Calculated properties

Calculations on an isolated slab with 6 metal-atom layers built from bulk antipolar Pbca HfO2 in the (100) orientation (3 adsorbed H2O per face per 26 Å² surface unit cell, indices based on a 10.0 × 5.2 × 5.0 Å unit cell) with r2SCAN+rVV10 (remark: not checked against measurements) yield an eff. coordination no., cation layer 1 from the surface, avg. of both faces of 6.8, an eff. coordination no., cation layer 2 from the surface, avg. of both faces of 6.9 and an eff. coordination no., cation layer 3 from the surface, avg. of both faces of 6.9.

Calculations on a t-ZrO2 (101) slab in vacuum (P42/nmc, 5 cation layers) (5 adsorbed H2O per face per 45 Å² surface unit cell, indices based on a 3.6 × 3.6 × 5.2 Å unit cell) with r2SCAN+rVV10 (remark: not checked against measurements; some molecules are loosely bound and turn easily; sensitive to the arrangement of H) yield an ECN of cation layer 1 from the higher-vacuum-level face of 6.0, an ECN of cation layer 2 from the higher-vacuum-level face of 6.5, an ECN of cation layer 3 from the higher-vacuum-level face of 6.5, an ECN of cation layer 4 from the higher-vacuum-level face of 6.5 and an ECN of cation layer 5 from the higher-vacuum-level face of 6.0.

Calculations on a free-standing (010) film of 6 cation layers cut from polar orthorhombic (Pca21) Hf0.5Zr0.5O2 (polar axis c, Hf and Zr in alternate planes, with 2 × (O replaced by NH) on each face per 27 Å² cell) with r2SCAN+rVV10 (remark: not checked against measurements) yield an eff. coordination no., cation layer 1 from the surface, avg. of both faces of 5.6, an eff. coordination no., cation layer 2 from the surface, avg. of both faces of 6.7 and an eff. coordination no., cation layer 3 from the surface, avg. of both faces of 6.8.